First-principles data

We ran r²SCAN+rVV10 on the band of the rock of CH3 bonded to N (the higher in wavenumber of 2 such; one mode per cell) at the reacting site after the step O-HfCl3* + Me2NNH2 → O-HfCl2(NHNMe2)* + HCl (earlier: HfCl4 binds at O-H and loses Cl as HCl) on α-cristobalite SiO2(101) with 4.9 single silanols per nm² (1.6 nm² cell) (remark: such values missed their lab check in r2SCAN+rVV10; the product may have lower forms) and found that its harmonic frequency is 1261 cm⁻¹.